{"formula": "BeGeCTe", "sg": "I212121", "case": "-1.6% uniaxial strain along [100]", "xc": "PET-OMAD-S (machine-learned potential)", "mean atomic volume [Å^3/atom]": 17}